Calculated properties

Task: estimate the HSE06 ΔSCF on r2SCAN geometries result for an In atom (neighbours O at 2.00, 2.03, 2.04 and 2.16 Å; nearest metal Ga at 3.07 Å; 2.23 Å from the defect) at an O vacancy (charge +2; the missing O was bonded to 4 In; nearest metals In at 2.2 Å, In at 2.5 Å, In at 2.6 Å, In at 2.7 Å and In at 3.1 Å) in amorphous indium gallium zinc oxide with an atomic ratio of In:Ga:Zn = 3:1:1 (remark: not checked against measurements; a learned potential made the glass; without the cell's charged background, about 0.2 eV higher per unit of positive charge).
Answer: In 3d binding energy relative to the average for indium in the defect-free film 0.72 eV

Q: What does hybrid DFT (HSE06) give for a complex of an oxygen-site vacancy and hafnium-site silicon in HZO (space group #7) (on the O site with 2 Hf + 1 Zr neighbours at a mean 2.11 Å, net spin 0 μB at charge 0 and 1 μB at charge -1, in a metastable form at charge -1) (remark: it has rearranged away from the named sites; such values missed their lab check)?
A: The relaxation energy in charge state 0, from the equilibrium geometry of charge state -1 is 0.90 eV, the electron–phonon coupling strength (Huang–Rhys factor) in charge state 0, from the geometry of charge state -1 is 21, the effective phonon frequency ħΩ for charge state 0 in the 0/-1 configuration coordinate diagram is 36 meV and the effective phonon frequency ħΩ for charge state -1 in the 0/-1 configuration coordinate diagram is 35 meV.

Task: estimate the r2SCAN+rVV10//rev-vdW-DF2 result for SiIN(C(CH3)(NCH3))(CH3) adsorbed on NiSi(010) with mixed Ni/Si termination (lattice axes ordered b < a < c) (remark: the same calculation in rev-vdW-DF2 missed its lab check).
Answer: formation energy with respect to gaseous CH4, NH3, SiH4, HI and H2 1.08 eV

Task: estimate the HISS result for O vacancy close to the GaAs(110)/HfO2 interface (0.0 Å into the GaAs from interface 1, the upper (110) face of GaAs against HfO2, at a site bonded to 1 Ga + 1 Hf) (remark: one site in one model; a metastable level in HSE06; the same calculation in HSE06 missed its lab check).
Answer: ε(+2/+1) − E_VBM, GaAs 0.19 eV, ε(+1/0) − E_VBM, GaAs 0.03 eV, ε(0/-1) − E_VBM, GaAs 1.44 eV and ε(-1/-2) − E_VBM, GaAs 1.44 eV

Task: estimate the DFT (r2SCAN) result for an In atom (neighbours O at 2.12, 2.18, 2.29, 2.31 and 2.63 Å; H at 1.72 Å; nearest metal In at 3.38 Å; 1.72 Å from the defect) at interstitial H (charge -1; as H on metal; nearest metals In at 1.7 Å, In at 3.1 Å, In at 3.1 Å, In at 3.2 Å and In at 3.5 Å) in amorphous In2O3 (remark: such values missed their lab check, which had only other elements; a learned potential made the glass; usually not the lowest form at this charge; includes a lasting rearrangement of the glass).
Answer: ¹¹⁵In quadrupolar coupling constant C_Q -481 MHz and EFG tensor asymmetry 0.48

Task: estimate the PBEsol on rescaled r2SCAN geometries result for an isolated [110] nanowire with a diameter of 0.78 nm, made of tantalum nitride (space group #225) (14 atoms per repeat, as Ta7N7, 300 K, current along the wire) (remark: not checked against measurements).
Answer: conductance in the ballistic limit 3.01 G₀, Sharvin conductance per unit area 0.492 ×10¹⁵ S/m², ballistic conductance per unit area relative to bulk 0.295, relative conductivity σ/σ_bulk (constant-τ approximation, same τ for both) 0.136 and majority-spin ballistic conductance fraction G_maj/(G_maj + G_min) 50 %

Q: What does DFT-PBEsol give for a perovskite (BaZrO3)_8 cell with Zn occupying 1 and Nb occupying 2 of the Zr positions (lowest arrangement found, stress-free, space group P4/m, pseudocubic axes a ≤ b ≤ c) (remark: the same calculation in r2SCAN+rVV10 missed its lab check)?
A: The frequency of the soft mode polarized along a is 104 cm⁻¹, the polar soft-mode frequency ω_SM along b is 71 cm⁻¹, the ω_soft (E ∥ c) is 71 cm⁻¹, the soft-mode dielectric strength normalised to the sum over all polar phonons (E ∥ a) is 0.50, the soft-mode fraction of the ionic dielectric tensor component ε_ion,bb is 0.28 and the proportion of the ionic dielectric response along c arising from the soft phonon is 0.28.

Q: What does DFT (r2SCAN) give for an O atom (bonded to 4 Ga; to 3 Ga without the defect; 2.76 Å from the defect) at an O vacancy holding one H (charge -1; as H on metal; the missing O was bonded to 3 Ga; nearest metals Ga at 1.6 Å, Ga at 1.9 Å, Ga at 2.1 Å, Ga at 3.2 Å and Ga at 3.4 Å) in Ga2O3 in the amorphous phase (remark: not checked against measurements; a learned potential made the glass; metals trap two of the electrons; without the cell's charged background, about 0.2 eV higher per unit of positive charge; with the core hole its sign may differ)?
A: The initial-state ΔBE(O 1s) vs. the O mean in the defect-free film is 0.31 eV and the initial-state O 1s core-level binding energy shift relative to the same atom in the defect-free structure is -0.16 eV.

Q: What does r2SCAN molecular dynamics give for the recoil ejection of F from the surface of aminated monoclinic HfO2(001), with 3.8 bridging NH2 and 3.8 bridging OH per nm², then modified (added HF: 0.9 per nm²) (kick along the outward normal to the F atom, which has 2 F-Hf bonds to the surface and lies 1.60 Å below the highest atom, 1.06 nm² cell at 0 K, one trajectory after a recoil of 10.18 eV) (remark: the fragment may still share charge with the slab where its flight was stopped)?
A: The F height change z(42.93 fs) − z(0) is 3.57 Å, the F height change z(49.37 fs) − z(0) is 4.01 Å, the F height change z(57.42 fs) − z(0) is 4.54 Å, the F height change z(65.81 fs) − z(0) is 5.06 Å and the F height change z(74.47 fs) − z(0) is 5.58 Å.

Task: estimate the LAK on r2SCAN geometries result for a Zn atom (bonded to 3 O and 1 H; to 4 O without the defect; 1.73 Å from the defect) at an O vacancy with one H 3.4 Å away (charge -1; as H on metal; the missing O was bonded to 3 In and 1 Zn; the metals nearest to the vacant site are In at 1.7 Å, Zn at 2.0 Å, Zn at 2.2 Å, Zn at 2.7 Å and Zn at 3.0 Å) in amorphous In-Zn oxide (In:Zn = 1:3) (remark: such values missed their lab check; a learned potential made the glass; it may ionize in a larger cell; metals trap two of the electrons, and in HSE06 such forms are almost never as stable as charge +1).
Answer: QCC C_Q for Zn-67 15.2 MHz

Q: What does hybrid DFT (HSE06) give for a complex of a magnesium-site vacancy and magnesium-site boron in rocksalt magnesium oxide (charge 0, spin 1/2, about Cs symmetry, nucleus: B with 3 O at 1.39 to 1.45 Å and 2 Mg at 2.40 Å, part of the defect, 3.34 Å from the atom with the most spin) (remark: HSE06, which gave the structure, may spread the hole too far; in a test radical the isotropic part was over 25% off the all-electron value)?
A: The isotropic ¹¹B hyperfine coupling constant is -0.83 MHz and the axial part b of the boron-11 hyperfine tensor (where A∥ = a + 2b) is 0.56 MHz.

Task: estimate the harmonic transition-state theory on RPBE//rev-vdW-DF2 result for AlCl2I* dissociation to AlClI* + Cl* on the (110) face of Al-terminated D0₂₃ (ZrAl3-type) ZrAl3.
Answer: log10 of the forward rate coefficient in s⁻¹ at 200 °C 11.9, log10 of the forward rate coefficient in s⁻¹ at 300 °C 12.1, log10 of the forward rate coefficient in s⁻¹ at 400 °C 12.2, log10 of the reverse rate constant in s⁻¹ at 300 °C, per site at unit coverages 10.4 and log10 of the reactive sticking probability at 300 °C 0.0